First-principles data

compound; case; method; remark; result
freestanding (10-10)-oriented film of wurtzite ZnO (P63mc, 6 cation layers thick); 2×1 cell, with 1 NH3 taken up on each face per 34 Å² cell; r²SCAN on r²SCAN+rVV10 geometries; not checked against measurements; "E_surf (mean of both faces, relative to the crystal and free NH3 at 0 K) 0.52 J m⁻²; 0 K formation energy E_form relative to wurtzite bulk (P63mc) and NH3(g) 90.3 meV per cation; total-energy change on adsorption per NH3 added to the pristine slab (negative if stabilizing) -1.259 eV"
6-cation-layer rutile (P42/mnm) SnO2(100) slab in vacuum; bare; r²SCAN on r²SCAN+rVV10 geometries; not checked against measurements; "E_surf (mean of both faces) 1.45 J m⁻²; E − E_bulk(rutile, P42/mnm) 459.3 meV per cation; magnitude of the vacuum-level step across the film 0.00 eV"